Calculated properties

P on N's site next to a vacancy of N in wurtzite GaN in P63mc (charge -1) was studied in r2SCAN (remark: such values missed their lab check, which had only other elements), where its initial-state chemical shift of the gallium 2p binding energy for one atom 1.4 Å from the centre of the defect, referenced to the perfect lattice equals -0.36 eV, its initial-state Ga 2p core-level binding-energy shift relative to the perfect crystal, averaged over 2 atoms 2.3 Å from the defect center equals -0.41 eV, its initial-state chemical shift of the gallium 2p binding energy for one atom 2.4 Å from the centre of the defect, referenced to the perfect lattice equals -0.31 eV, its initial-state chemical shift of the gallium 2p binding energy for one atom 3.1 Å from the centre of the defect, referenced to the perfect lattice equals -0.35 eV, its initial-state Ga 2p core-level binding-energy shift relative to the perfect crystal, averaged over 2 atoms 3.3 Å from the defect center equals -0.17 eV and its initial-state chemical shift of the gallium 2p binding energy for one atom 5.9 Å from the centre of the defect, referenced to the perfect lattice equals -0.41 eV.